Calculated properties

gas-phase protolysis Cu(acac)2 + HCOOH → Cu(HCOO)(acac) + Hacac, Hacac: acetylacetone (enol), acac: acetylacetonate
functional: transition-state theory with Eckart tunneling on PBE0-D3(BJ)//ωB97X-D3(BJ)
remark: the same calculation in ωB97M-V missed its lab check on rates; overstated, as the saddle lies below the reactants
log10 of the rate constant in cm³ molecule⁻¹ s⁻¹ (100 °C, high-pressure limit): -14.9
log10 of the rate constant in cm³ molecule⁻¹ s⁻¹ (200 °C, high-pressure limit): -14.8
log10 of the rate constant in cm³ molecule⁻¹ s⁻¹ (300 °C, high-pressure limit): -14.8
log10 of the rate constant in cm³ molecule⁻¹ s⁻¹ (400 °C, high-pressure limit): -14.7

a-InGaZnO4 (low density, 5.24 g/cc), Zn atom (bonded to 4 O; 2.45 Å from the defect) at interstitial H (charge -1; as a hydroxyl; nearest metals Ga at 2.4 Å, Zn at 2.5 Å, Zn at 2.5 Å, In at 2.6 Å and In at 3.1 Å)
functional: LAK on r²SCAN geometries
remark: such values missed their lab check; a learned potential made the glass; metals trap two of the electrons, and in HSE06 such forms are almost never as stable as charge +1; includes a lasting rearrangement of the glass
quadrupole coupling C_Q of ⁶⁷Zn: 28.2 MHz